Compound, Symmetry, System, Theory, Surface energy per unit area [J/m²]
Hf3Zn3N, Fd-3m, (311) face, r2SCAN+rVV10, 2.33
In3AlO6, Ia-3, (111) face, r2SCAN meta-GGA, 1.00
CaAcIn, P63/mmc, (10-13) face, r2SCAN meta-GGA, 0.85
Zr2Ag, I4/mmm, (107) surface, r2SCAN meta-GGA, 1.62
MgC20N2F28, P-1, (100) face, r2SCAN+rVV10, 0.14
Zr6P2O, C2/m, (100) face, r2SCAN meta-GGA, 1.77
L12 ScRh3, -, (211) face, r2SCAN meta-GGA, 2.26
AgAu5, Cm, (20-1) face, r2SCAN meta-GGA, 0.86